Simulation summary

Formula	Case	Method	Remark	Result
unsupported 8-cation-layer ZrO2 (100) slab cleaved from the tetragonal P42/nmc phase	ε∥ = +1.5% (biaxial), both faces clean, (hkl) in the 3.6 × 3.6 × 5.2 Å setting	r2SCAN+rVV10	not checked against measurements; it may have no barrier to the lower form; only metastable; the k-mesh can miss a band edge	ionisation energy (mean of both faces) 6.22 eV; electron affinity χ (two-surface average) 2.51 eV; computed band gap (counting any surface states) 3.71 eV
substrate-free Hf0.5Zr0.5O2 film with a thickness of 6 cation layers, cut parallel to the (001) plane of the polar Pca21 crystal	polar axis: c, cation order: alternating Hf/Zr planes, substitution: 2 F for one O, substitutions per face: 2 per 26 Å² cell, face labels: by as-cut polarization	HSE06 on r2SCAN+rVV10 geometries	not checked against measurements; the film left that phase as it relaxed, and what it became depends on the search; the k-mesh can miss a band edge	ionization energy I at the face with positive polarization charge 8.57 eV; VBM depth below the vacuum level of the negative polar face 8.57 eV; electron affinity E_vac − EC on the side with positive bound polarization charge 3.02 eV; E_vac − E_CBM at the negative polar face 3.02 eV; computed band gap (counting any surface states) 5.55 eV
substrate-free HfO2 film with a thickness of 6 cation layers, cut parallel to the (010) plane of the polar Pca21 crystal	bulk P along [001], NH3 surface density of 2 per 26 Å² on each of the two faces	one-shot HSE06 on r2SCAN+rVV10 orbitals and geometries	not checked against measurements; sensitive to the arrangement of H; the k-mesh can miss a band edge	ionisation energy (mean of both faces) 5.53 eV